When KBaPd2Bi2 [P21/m] is calculated with the learned potential PET-MAD, at its own relaxed structure and not DFT's, the volume in a learned potential, at its own relaxed structure is 28.85 Å³ per atom, the formation energy in a learned potential, at its own relaxed structures is -0.568 eV per atom and the energy above rivals in a learned potential, at its own relaxed structures is 101 meV per atom.